surface reaction CH3CH2CH2CH_ads → CH3CH2CH2C_ads + H_ads on single-crystal Ir(100) by harmonic transition-state theory on RPBE//rev-vdW-DF2 → log10 of the forward rate constant in s⁻¹ (200 °C) 10.8, log10 of the forward rate constant in s⁻¹ (300 °C) 11.2, log10 of the forward rate constant in s⁻¹ (400 °C) 11.4, log10 of the backward rate constant in s⁻¹ (300 °C, per site at unit coverages) 4.8
reaction Rh(acac)(cod)* + O* → Rh(cyclo[CCH2CH2CHCHCH2CH2CH])(acac)* + OH* on Rh(211), acac: acetylacetonate, cod: 1,5-cyclooctadiene by harmonic transition-state theory on RPBE//rev-vdW-DF2 → log10 of the forward rate constant in s⁻¹ (200 °C, per site at unit coverages) 0.9
reaction Ru(C6H6)(tmm)* + O* → Ru(CH2C(CH)CH2)(C6H6)* + OH* on Ru(0001) precovered with 10.1 O per nm², 1.59 nm² cell, tmm: trimethylenemethane by harmonic transition-state theory on rev-vdW-DF2 (remark: this method missed its lab check on clean surfaces' barriers; may be too fast, as any rise to the separated fragments isn't counted) → log10 of the forward rate constant in s⁻¹ (200 °C, per site at unit coverages) 3.1, log10 of the forward rate constant in s⁻¹ (300 °C, per site at unit coverages) 4.9, log10 of the forward rate constant in s⁻¹ (400 °C, per site at unit coverages) 6.1
the reaction MoO2I2* → MoOI2* + O* on Mo(110) precovered with 14.3 Al per nm², 1.12 nm² cell by harmonic transition-state theory on optB88-vdW//rev-vdW-DF2 (remark: the same calculation in rev-vdW-DF2 missed its lab check on clean surfaces' barriers; it may split as it lands; may be too fast, as any rise to the separated fragments isn't counted) → log10 of the forward rate constant in s⁻¹ (200 °C) 6.8, log10 of the forward rate constant in s⁻¹ (300 °C) 7.8, log10 of the forward rate constant in s⁻¹ (400 °C) 8.5
the reaction Cu(C2H5)* + H* → Cu* + C2H6* on Al/Cu-terminated η2-CuAl(001) (axes b < c < a) by harmonic transition-state theory on optB88-vdW//rev-vdW-DF2 (remark: the same calculation in rev-vdW-DF2 missed its lab check on barriers; a lower minimum lies just before the saddle) → log10 of the forward rate constant in s⁻¹ (200 °C, per site at unit coverages) 0.8, log10 of the forward rate constant in s⁻¹ (300 °C, per site at unit coverages) 3.0, log10 of the forward rate constant in s⁻¹ (400 °C, per site at unit coverages) 4.6
reaction Cu(P(CH3)3)(Cp)* → Cu(P(CH3)3)* + (Cp)* on Al-terminated θ-CuAl2(001) precovered with 15.9 Al per nm², supercell area of 1.83 nm² by harmonic transition-state theory on optB88-vdW//rev-vdW-DF2 (remark: the same calculation in rev-vdW-DF2 missed its lab check on clean surfaces' barriers; an adsorbed state may be short-lived; the saddle has no imaginary mode on a rigid slab; the saddle is mainly another motion than the bond's breaking; may be too fast, as any rise to the separated fragments isn't counted) → log10 of the forward rate constant in s⁻¹ (200 °C) 10.4, log10 of the forward rate constant in s⁻¹ (300 °C) 10.8, log10 of the forward rate constant in s⁻¹ (400 °C) 11.0
reaction Mo((CH3)3CN)2(N(CH3)2)2* → Mo((CH3)3CN)(N(CH3)2)2* + (CH3)3CN* on Mo/Si-terminated tetragonal MoSi2(110) by harmonic transition-state theory on optB88-vdW//rev-vdW-DF2 (remark: the same calculation in rev-vdW-DF2 missed its lab check on barriers) → log10 of the forward rate constant in s⁻¹ (200 °C) 6.7, log10 of the forward rate constant in s⁻¹ (300 °C) 7.7, log10 of the forward rate constant in s⁻¹ (400 °C) 8.4, log10 of the backward rate constant in s⁻¹ (300 °C, per site at unit coverages) -8.6, log10 of the reaction probability per collision from the gas (300 °C) 0.0
HfH(NH)F(ads) → HfH(NH)(ads) + F(ads) on HfN(100) with mixed Hf/N termination by harmonic transition-state theory on rev-vdW-DF2 (remark: this method missed its lab check on barriers) → log10 of the forward rate constant in s⁻¹ (200 °C) -1.3, log10 of the forward rate constant in s⁻¹ (300 °C) 1.0, log10 of the forward rate constant in s⁻¹ (400 °C) 2.7, log10 of the backward rate constant in s⁻¹ (300 °C, per site at unit coverages) 5.1
SiH2I2(ads) → SiH2I(ads) + I(ads) on TaSi2(10-12) (Si termination, Cl precoverage 9.2 nm⁻²), supercell area of 1.53 nm² by harmonic transition-state theory on r²SCAN+rVV10//rev-vdW-DF2 (remark: the same calculation in rev-vdW-DF2 missed its lab check on clean surfaces' barriers; the surface itself rearranges; the layer rearranges into a lower form than its reference; it may split as it lands; the layer has a lower arrangement that the search missed; the barrier may be too high, as the path starts above the reactants' lowest state; counts from the reactant's rearranged layer; the top may be too high, as its layer is in a higher form than the reactant's; may include a further rebuilding of the surface; the layer is metastable; DFT didn't follow the whole path) → log10 of the forward rate constant in s⁻¹ (200 °C) -16.6, log10 of the forward rate constant in s⁻¹ (300 °C) -11.7, log10 of the forward rate constant in s⁻¹ (400 °C) -8.2
dissociation of adsorbed SiH2I2 into adsorbed SiHI2 and H on Co/Si-terminated CoSi(100) with 8.5 preadsorbed Cl atoms per nm², supercell area of 1.17 nm² by harmonic transition-state theory on r²SCAN+rVV10//rev-vdW-DF2 (remark: the same calculation in rev-vdW-DF2 missed its lab check on clean surfaces' barriers; the surface itself rearranges; it may split as it lands; the layer rearranges into a higher form than its reference, and a lower one may exist; the slab's lower magnetic state isn't used) → log10 of the forward rate constant in s⁻¹ (200 °C) -4.2, log10 of the forward rate constant in s⁻¹ (300 °C) -1.3, log10 of the forward rate constant in s⁻¹ (400 °C) 0.7
formation of SiCl3* and Cl* from SiCl4* on the Ni/Si-terminated NiSi(111) slab with Ni preadsorbed at an areal density of 7.8 nm⁻², supercell area of 1.16 nm² by harmonic transition-state theory on optB88-vdW//rev-vdW-DF2 (remark: the same calculation in rev-vdW-DF2 missed its lab check on clean surfaces' barriers; DFT didn't follow the whole path; may be too fast, as any rise to the separated fragments isn't counted) → log10 of the forward rate constant in s⁻¹ (200 °C) 11.0, log10 of the forward rate constant in s⁻¹ (300 °C) 11.2, log10 of the forward rate constant in s⁻¹ (400 °C) 11.4, log10 of the reaction probability per collision from the gas (300 °C) 0.0
CH3C(CH2)CH3(ads) → CH3C(CH2)CH2(ads) + H(ads) on RuAl(110) with mixed Al/Ru termination by harmonic transition-state theory on r²SCAN+rVV10//rev-vdW-DF2 (remark: the same calculation in rev-vdW-DF2 missed its lab check on barriers; the slab's lower magnetic state isn't used) → log10 of the forward rate constant in s⁻¹ (200 °C) 10.4, log10 of the forward rate constant in s⁻¹ (300 °C) 10.9, log10 of the forward rate constant in s⁻¹ (400 °C) 11.2, log10 of the backward rate constant in s⁻¹ (300 °C, per site at unit coverages) 4.6, log10 of the reaction probability per collision from the gas (300 °C) 0.0
AlH3I* + ZrI3* → ZrHI3* + AlH2I* on the Al-terminated D023 ZrAl3(110) surface by harmonic transition-state theory on RPBE//rev-vdW-DF2 → log10 of the forward rate constant in s⁻¹ (200 °C, per site at unit coverages) 9.3, log10 of the forward rate constant in s⁻¹ (300 °C, per site at unit coverages) 10.0, log10 of the forward rate constant in s⁻¹ (400 °C, per site at unit coverages) 10.5, log10 of the backward rate constant in s⁻¹ (300 °C, per site at unit coverages) 5.0